Computed values

crystal  space group  system  functional  remark  result
monoclinic Sc4SiS4  #9  -  PET-OMat-S (machine-learned potential)  without LO-TO splitting  top optical phonon 407 cm-1
tetragonal Ti2Ag  #139  -1.5% uniaxial strain along [001]  MACE-MPA-0 (machine-learned potential)  -  volume 17 Å³/atom
orthorhombic Ba4AsI5  #71  -  DFT-PBEsol  -  volume 45 Å³/atom
monoclinic Hf2TiIrO8  #12  -  vdW-DF2  -  net moment 0.1 μB/atom